Simulation summary

Hf2NbVN4 in Cm
functional: DFT-r2SCAN
ΔHf: -1.6 eV per atom

triclinic In2Ga5P6As in P1, Pb-for-In substitution (next to 2 As and 2 P), site fraction 1/4
functional: PET-OMat-S (machine-learned potential)
ΔE_sub: 1.2 eV

cubic MoMn2Ga(110) surface in Fm-3m, 4.1 Å thick film
functional: DFT-r2SCAN
remark: doubtful
total magnetic moment per atom: 1.4 μB/atom

Ti3In, (001)-oriented film, approximately 10 Å in thickness, {10-10}-oriented in the parent hexagonal frame, aluminum in place of the outermost indium
functional: DFT-r2SCAN
electron work function: 4.1 eV